{"compound": "HfZr2Zn3", "space_group": "P4/mmm, no. 123", "system": "(101) surface, 12.4 Å thick layer", "method": "PBEsol", "calculated bandgap [eV]": 0.00}
{"compound": "Ba4Ca8AlPb3", "space_group": "Cm, no. 8", "method": "r2SCAN+rVV10", "remark": "doubtful: it includes the strain energy of another functional's geometry", "energy of mixing ΔE_mix (reference states: BaCa2Al and BaCa2Pb, both in space group Cmcm) [meV atom⁻¹]": 0.247}